Compound; Symmetry; Theory; Result
RbSr(CO₃)F; #187; r²SCAN; "rms displacement at 298 K (Rb, c) 0.114 Å; rms displacement at 298 K (Rb, perpendicular to c) 0.135 Å; rms displacement at 298 K (Sr, c) 0.089 Å; rms displacement at 298 K (Sr, perpendicular to c) 0.092 Å; rms displacement at 298 K (C, c) 0.121 Å; rms displacement at 298 K (C, perpendicular to c) 0.089 Å"
CsPO2F2; Pnma; r²SCAN; "rms displacement at 298 K (O, a) 0.236 Å; rms displacement at 298 K (O, b) 0.160 Å; rms displacement at 298 K (O, c) 0.223 Å; rms displacement at 298 K (F, a) 0.270 Å; rms displacement at 298 K (F, b) 0.281 Å; rms displacement at 298 K (F, c) 0.259 Å"
Li₂CrVO₄; #12; r2SCAN+U; "rms displacement at 298 K (Li, a) 0.103 Å; rms displacement at 298 K (Li, b) 0.125 Å; rms displacement at 298 K (Li, c) 0.121 Å; rms displacement at 298 K (Cr, a) 0.061 Å; rms displacement at 298 K (Cr, b) 0.052 Å; rms displacement at 298 K (Cr, c) 0.056 Å"
Mg10Si3O14F4; Pnnm; r²SCAN; "rms displacement at 298 K (O, a) 0.066 Å; rms displacement at 298 K (O, b) 0.066 Å; rms displacement at 298 K (O, c) 0.065 Å; rms displacement at 298 K (F, a) 0.080 Å; rms displacement at 298 K (F, b) 0.085 Å; rms displacement at 298 K (F, c) 0.081 Å"
Na₅Ho₄Si₄O₁₆F; #82; r²SCAN; "rms displacement at 298 K (Na, c) 0.155 Å; rms displacement at 298 K (Na, perpendicular to c) 0.104 Å; rms displacement at 298 K (Ho, c) 0.068 Å; rms displacement at 298 K (Ho, perpendicular to c) 0.064 Å; rms displacement at 298 K (Si, c) 0.060 Å; rms displacement at 298 K (Si, perpendicular to c) 0.066 Å"
BiCu₃S₄; #121; r²SCAN; "rms displacement at 298 K (Bi, c) 0.119 Å; rms displacement at 298 K (Bi, perpendicular to c) 0.114 Å; rms displacement at 298 K (Cu, c) 0.125 Å; rms displacement at 298 K (Cu, perpendicular to c) 0.124 Å; rms displacement at 298 K (S, c) 0.116 Å; rms displacement at 298 K (S, perpendicular to c) 0.117 Å"
K2CdSb(SH)S3; P-1; r2SCAN+rVV10; "rms displacement at 298 K (S, a) 0.158 Å; rms displacement at 298 K (S, b) 0.152 Å; rms displacement at 298 K (S, c) 0.148 Å"
orthorhombic SrCeO₃; -; r²SCAN; "rms displacement at 298 K (O, a) 0.104 Å; rms displacement at 298 K (O, b) 0.113 Å; rms displacement at 298 K (O, c) 0.103 Å"
AgCoPO₄; #2; r2SCAN+U; "rms displacement at 298 K (P, a) 0.081 Å; rms displacement at 298 K (P, b) 0.071 Å; rms displacement at 298 K (P, c) 0.074 Å; rms displacement at 298 K (O, a) 0.114 Å; rms displacement at 298 K (O, b) 0.092 Å; rms displacement at 298 K (O, c) 0.099 Å"
BaZnOTe; P63mc; r2SCAN+rVV10; "rms displacement at 298 K (Te, c) 0.095 Å; rms displacement at 298 K (Te, perpendicular to c) 0.101 Å"
BaAuSn₃; #107; r²SCAN; "rms displacement at 298 K (Ba, c) 0.124 Å; rms displacement at 298 K (Ba, perpendicular to c) 0.129 Å; rms displacement at 298 K (Au, c) 0.112 Å; rms displacement at 298 K (Au, perpendicular to c) 0.124 Å; rms displacement at 298 K (Sn, c) 0.108 Å; rms displacement at 298 K (Sn, perpendicular to c) 0.112 Å"
Y₃FeO₆; #36; r2SCAN+U; "rms displacement at 298 K (Y, a) 0.065 Å; rms displacement at 298 K (Y, b) 0.067 Å; rms displacement at 298 K (Y, c) 0.063 Å; rms displacement at 298 K (Fe, a) 0.077 Å; rms displacement at 298 K (Fe, b) 0.070 Å; rms displacement at 298 K (Fe, c) 0.058 Å"